DFT results

| Formula | Symmetry | System | Theory | Remark | Result |
|---|---|---|---|---|---|
| OPb | - | 2D slab, +1.5% biaxial strain in its plane | WC | without LO-TO splitting | top zone-centre optical mode 466 cm⁻¹ |
| ordered Sn0.25Ge0.5Si0.25O2 | P2/m | - | MACE-MPA-0 (machine-learned potential) | - | formation enthalpy -1.97 eV atom⁻¹ |
| chalcopyrite As2CdSi | I-42d | +3% biaxial strain in the (001) plane | PBE+D3(BJ) | - | strain energy Es 9.904 meV/atom; average in-plane stress (σxx + σyy)/2 (tensile > 0) 2.106 GPa |
| ordered PtGe0.5Si0.5 | P21/m | - | GGA-PBE | without LO-TO splitting | top zone-centre optical mode 376 cm⁻¹ |
| ordered W0.75Mo0.25S0.75Se1.25 | P3m1 | - | PBE+D3(BJ) | - | cell volume per atom 18.9 A^3/atom |
| AlGa3In2N6 | P31m | -3% uniaxial strain along [1-100] | HSE06@PBE | - | calculated minimum vertical band gap 2.317 eV |
| Al2TaBiO8 | P2 | - | r2SCAN+rVV10 | doubtful | direction-averaged hole mass mh (harmonic mean) 2.172 m_0 |
| ordered MoS1.25Se0.75 | Pm | -2.4% biaxial strain in the (001) plane, other dimensions held | HSE06@PBE | - | calculated minimum vertical band gap 1.492 eV |
| cryolite-type F6LuNa3 | P21/c | - | r²SCAN | - | calculated minimum vertical band gap 6.437 eV |
| half-Heusler FeSbTa | - | -0.5% biaxial strain in the (001) plane | GGA-PBEsol | - | cell volume per atom 16.9 A^3/atom |
| CGeSnTi | P3m1 | - | PET-OMAD-S (machine-learned potential) | without LO-TO splitting | top zone-centre optical mode 687 cm⁻¹ |
| ordered Sn0.4375Ge0.125Si0.4375 | P3m1 | - | GFN1-xTB (tight binding) | - | C44 12.05 GPa; Hill-averaged Poisson ratio 0.354; HV (empirical estimate) 2.612 GPa; longitudinal wave speed cL in a polycrystal 4.116 km s⁻¹; transverse elastic wave velocity in the polycrystal 1.954 km s⁻¹; elastic-constant Debye temperature TD 218.5 K |
| CoRh | R-3m | - | MACE-MPA-0 (machine-learned potential) | - | cell volume per atom 12.9 A^3/atom |
| ordered Ge0.5Si0.5O2 | Pmma | - | SevenNet-0 (machine-learned potential) | - | cell volume per atom 19.1 A^3/atom |
| CaMnPb2 | I-4m2 | +2% biaxial strain in the (001) plane | GGA-PBE | - | mean density of states in a window of roughly ±0.2 eV centred on EF 0.780 states/eV per atom; maximum atom-resolved spin moment 3.733 Bohr magnetons; strain energy Es 3.955 meV/atom; average in-plane stress (σxx + σyy)/2 (tensile > 0) 1.046 GPa |
| AlGaIn4N6 | P3m1 | - | GGA-PBE | doubtful: it includes the strain energy of another functional's geometry | formation enthalpy -0.12 eV atom⁻¹ |